Within a photovoltaic cell's simulation (drift-diffusion, with HSE06's gap and AMSET on r2SCAN's bands), Al2As4Ga2SZn [R3m] (light: 638, lifetime: 1, gap: HSE06, bands: semilocal) is found to have a cell efficiency under the laser at 638 nm of 48.0 %, an open-circuit voltage under the laser at 638 nm of 1.16 V, a short-circuit current per watt under the laser at 638 nm of 495 mA/W and a fill factor under the laser at 638 nm of 84 %.

As8Cd2MgSi4Zn [P-4] (light: 638, lifetime: 1, gap: HSE06, bands: semilocal) was studied in a photovoltaic cell's simulation (drift-diffusion, with HSE06's gap and AMSET on r2SCAN's bands), where its cell efficiency under the laser at 638 nm equals 51.7 %, its open-circuit voltage under the laser at 638 nm equals 1.29 V, its short-circuit current per watt under the laser at 638 nm equals 494 mA/W and its fill factor under the laser at 638 nm equals 81 %.

Cu3Ga2In3P2S6 [P-42c] was studied in a photovoltaic cell's simulation (drift-diffusion, with HSE06's gap and AMSET on r2SCAN's bands), where its cell efficiency under the laser at 638 nm equals 48.5 %, its fill factor under the laser at 638 nm equals 84 %, its short-circuit current per watt under the laser at 638 nm equals 486 mA/W and its open-circuit voltage under the laser at 638 nm equals 1.19 V.